With LAK on r²SCAN geometries, we obtain for Zn2SnO4 (P4122) with In on 12.5% of the Zn sites (3.1×10²¹ cm⁻³) (periodic array of neutral dopants, site beside 4 O, at the undoped r2SCAN lattice, site symmetry 2, no spin-orbit coupling) (remark: the same calculation in HSE06 missed its lab check; another form is close in energy, and other methods may prefer it) a calculated Δ(EC − EV) on doping for the host-like band edges of -0.271 eV. Calculations on Ru-doped 2H-MoTe2 (P63/mmc) with 4.17% of Mo sites substituted (5.4×10²⁰ cm⁻³) (bulk layered host, neutral dopants in periodic supercell geometry, lattice held at undoped r2SCAN+rVV10 values, site sym. mm2, w/o SOC) with r²SCAN on r²SCAN+rVV10 geometries (remark: not checked against measurements; another form is close in energy, and other methods may prefer it; other states lie between the host-like edges) yield a calculated Δ(EC − EV) on doping for the host-like band edges of 0.054 eV. With LAK on r²SCAN geometries, we obtain for ZnO (P63mc) with As on 1.39% of the Zn sites (5.9×10²⁰ cm⁻³) (periodic array of neutral dopants, at the undoped r2SCAN lattice, site symmetry m, no spin-orbit coupling) (remark: the same calculation in HSE06 missed its lab check; another form is close in energy, and other methods may prefer it) a calculated Δ(EC − EV) on doping for the host-like band edges of 0.138 eV. Calculations on GaN:F (P6_3mc, N_F = 6.1×10²⁰ cm⁻³, substitutional on 1.39% of the N sublattice) (neutral-dopant supercell, cell held at the pristine r2SCAN lattice, mirror-only site symmetry, spin-orbit coupling omitted) with TASK on r²SCAN geometries (remark: not checked against measurements; another form is close in energy, and other methods may prefer it; other states lie between the host-like edges) yield a calculated Δ(EC − EV) on doping for the host-like band edges of 0.194 eV. With TASK on r²SCAN geometries, we obtain for InSb (F-43m) with Be on 6.25% of the In sites (9.0×10²⁰ cm⁻³) (periodic array of neutral dopants, at the undoped r2SCAN+rVV10 lattice, no spin-orbit coupling) (remark: the same calculation in HSE06 missed its lab check) a calculated Δ(EC − EV) on doping for the host-like band edges of 0.064 eV. Calculations on S-doped 2H-MoSe2 (P63/mmc) with 2.08% of Se sites substituted (6.7×10²⁰ cm⁻³) (bulk layered compound, periodic impurities in the neutral charge state, lattice vectors from r2SCAN+rVV10 before doping, SOC off) with HSE06 on r²SCAN+rVV10 geometries (remark: this method missed its lab check) yield a calculated Δ(EC − EV) on doping for the host-like band edges of 0.003 eV. Calculations on Zr-doped Zn2SnO4 (P4122), 25% Zr_Sn, 3.1×10²¹ cm⁻³ (neutral dopants in a periodic supercell, undoped r2SCAN lattice parameters, without SOC) with TASK on r²SCAN geometries (remark: the same calculation in HSE06 missed its lab check) yield a calculated Δ(EC − EV) on doping for the host-like band edges of 0.360 eV. With LAK on r²SCAN geometries, we obtain for CdTe (F-43m) with I on 3.12% of the Te sites (4.5×10²⁰ cm⁻³) (periodic array of neutral dopants, at the undoped r2SCAN+rVV10 lattice, no spin-orbit coupling) (remark: the same calculation in HSE06 missed its lab check) a calculated Δ(EC − EV) on doping for the host-like band edges of 0.002 eV. With r²SCAN, we obtain for MgZnO2 (Pmc21) with Hf on 6.25% of the Mg sites (1.3×10²¹ cm⁻³) (ordered alloy, periodic array of neutral dopants, at the undoped r2SCAN lattice, no spin-orbit coupling) (remark: the same calculation in HSE06 missed its lab check) a calculated Δ(EC − EV) on doping for the host-like band edges of -0.078 eV.